Calculated properties

r²SCAN+rVV10 gives a surface Co atom (bonded to 9 Co, and to Si of the adsorbate; 0.1 Å below the adsorbate-free surface's top heavy atom) beside reacted Si(nPr)Cl3 (split into C3H7ClSi (on Co) and 2 × Cl (on Co)) on bare Co(0001) surface (coverage 1.19 per nm²) (remark: other products may be lower) a shortest Co–Co bond length of 2.35 Å, a maximum Co–Co bond length of 2.53 Å and a substrate–adsorbate bond distance d(Co–Si) of 2.15 Å.